Computed values

| Crystal | Case | Method | Remark | Change in ionization potential relative to the bare film (from the bulk VBM, averaged over both surfaces) [eV] |
|---|---|---|---|---|
| freestanding polar orthorhombic (Pmn2_1) HfO2 (110) slab with 5 cation layers | H2O adsorbed on both surfaces at 2 per 47 Å² each, indexed to lattice parameters 3.4, 5.1 and 3.8 Å | one-shot HSE06 on r2SCAN+rVV10 orbitals and geometries | not checked against measurements; sensitive to the arrangement of H | -0.36 |
| substrate-free Hf0.5Zr0.5O2 film 6 cation layers thick, cut parallel to the (100) plane of the antipolar Pbca crystal | 10.0 × 5.2 × 5.1 Å cell setting, Hf/Zr ordered in alternate layers, substitutional NH on 1 O site(s) per 27 Å² of each surface | one-shot HSE06 on r2SCAN+rVV10 orbitals and geometries | not checked against measurements; sensitive to the arrangement of H | -0.84 |